Computed values

## V5Mo4Rh (P4/mmm)
DFT-PBEsol results
average volume per atom: 14 Å^3/atom

## monoclinic Fr2Na3I5 (C2/m, no. 12)
HSE03 results
me*: 0.30 m_0

## monoclinic Bi3PS3 (P21/m, no. 11), (010) surface, 10.2 Å thick
mTASK results
conduction band minimum below the vacuum level: 4.1 eV

## triclinic Pt4Se3S (P-1, no. 2)
DFT-r2SCAN results
average volume per atom: 19 Å^3/atom

## orthorhombic Mg2TiSiN4 (Pmn21, no. 31), point defect Cu_i[0], cell size N_atoms = 32
DFT-PBEsol results
computed maximum gap around the Fermi energy: 2.385 eV
computed HOMO-LUMO gap: 0.000 eV

## KTlCu2Cl4 (I222), (010) surface, 14.7 Å film
DFT-r2SCAN results
conduction band minimum below the vacuum level: 3.0 eV

## Zr3NbN3 (Cmcm), (001) surface, 9.2 Å film
r2SCAN+SOC results
surface energy per unit area: 1.7 J m-2

## Sc3BiS6 (P21/m), (010) surface, 3.8 Å film
DFT-HSE06 results
mean nearest-neighbour distance: 2.465 Å
film thickness (nucleus to nucleus): 3.339 Å
shortest interatomic contact: 2.400 Å